* CH3I adsorbed on the Si-terminated Mo5Si3(110) surface: RPBE//rev-vdW-DF2 (remark: the same calculation in rev-vdW-DF2 missed its lab check) binding energy to the surface (negative if bound) -0.12 eV, formation energy (gas-phase references: CH4, HI, H2) 0.61 eV
* 4H-SiC (P63mc), defect pair of carbon on the silicon site and chlorine on the carbon site, 4H polytype, charge +2, spin 1/2, on the hexagonal site of Si and the quasi-cubic site of C, about Cs symmetry, nucleus: Si with 4 C at 1.90 to 1.98 Å, 3.2 Å from the atom with the most spin: HSE06 hybrid DFT (remark: the isotropic part lacks core polarization) Si-29 contact hyperfine constant -116 MHz, anisotropic ²⁹Si hyperfine constant b (A∥ = a + 2b) -6.13 MHz